- monoclinic hafnium dioxide (P2₁/c), Rh_{Hf} defect, net spin 0 μB at charge -3 and 1 μB at charge -4, in a metastable form at charge -3: r2SCAN + one-dimensional multiphonon theory with HSE06 coupling (remark: a lower electronic state was found; one charge is never the lowest (negative U); the repulsion is overstated; depends on where the coupling is taken; such values missed their lab check badly, and real capture can be far faster) electron capture cross-section σn at 300 K via direct multiphonon emission, defect charge q = -3 before capture 7.5e-23 cm²
- elemental silicon, (Cᵢ–Hᵢ) defect complex, net spin 0 μB at charge +1 and 1 μB at charge 0: DD-r2SCAN + one-dimensional multiphonon theory with HSE06 coupling (remark: such values missed their lab check badly, and real capture can be far faster) hole-capture cross section of the 0 charge state at 300 K, direct multiphonon process 1.9e-18 cm²
- beta-trisilicon tetranitride, As_{N} defect, on the N site with 3 Si neighbours at a mean 1.73 Å, net spin 0 μB at charge +2 and 1 μB at charge +1: HSE06 + one-dimensional multiphonon theory (remark: one charge is never the lowest (negative U); depends on where the coupling is taken; such values missed their lab check badly, and real capture can be far faster) hole-capture cross section of the +1 charge state at 300 K, direct multiphonon process 7.1e-19 cm², hole-capture cross section of the +1 charge state at 150 K, direct multiphonon process 4.3e-20 cm², hole-capture cross section of the +1 charge state at 450 K, direct multiphonon process 2.9e-18 cm², Cp (300 K, direct multiphonon capture, defect charge q = +1 before capture) 8.2e-12 cm³/s, thermal activation energy of σp near 300 K, hole capture by the defect in charge state +1 0.09 eV
- gallium mononitride, Ag_{Ga} defect, net spin 1 μB at charge -1 and 0 μB at charge -2, in a metastable form at charge -1: DD-r2SCAN + one-dimensional multiphonon theory with HSE06 coupling (remark: from an extrapolated curve; other routes probably dominate; depends on where the coupling is taken; such values missed their lab check badly, and real capture can be far faster) hole-capture cross section of the -2 charge state at 300 K, direct multiphonon process 2.8e-23 cm²
- 4H-carborundum, Cᵢ defect, net spin 2 μB at charge 0 and 1 μB at charge -1, in a metastable form at charge 0: r2SCAN + one-dimensional multiphonon theory with HSE06 coupling (remark: other routes probably dominate; such values missed their lab check badly, and real capture can be far faster) hole-capture cross section of the -1 charge state at 300 K, direct multiphonon process 4.7e-19 cm²
- InGaZnO4 (P2/m), vacancy of Ga next to interstitial H, with its cations ordered, net spin 1 μB at charge -1 and 0 μB at charge -2: HSE06 + one-dimensional multiphonon theory (remark: one charge is never the lowest (negative U); the carrier changes its orbital on the way; depends on where the coupling is taken; such values missed their lab check badly, and real capture can be far faster) electron capture cross-section σn at 300 K via direct multiphonon emission, defect charge q = -1 before capture 5.3e-20 cm², electron capture cross-section σn at 150 K via direct multiphonon emission, defect charge q = -1 before capture 8.3e-21 cm², electron capture cross-section σn at 450 K via direct multiphonon emission, defect charge q = -1 before capture 1.2e-19 cm², direct multiphonon rate coefficient for electron capture at T = 300 K into the defect with initial charge q = -1 1.2e-12 cm³/s, local Arrhenius activation energy of the electron-capture cross-section σn at about 300 K, trap charge -1 before capture 0.06 eV